Calculated properties

Compound & System & Functional & Remark & Transition level above valence band of monoclinic HfO2 (+2/+1) [eV] \\
\hline
an O vacancy with added N near the interface of monoclinic HfO2(001) on amorphous SiO2 & 0.6 Å into the amorphous SiO2 from interface 1 & r2SCAN & one site in one model; the defect moves or rebonds away from this site; includes a wider rearrangement of the stack; its depth differs with its charge; the same calculation in HSE06 missed its lab check & 0.87 \\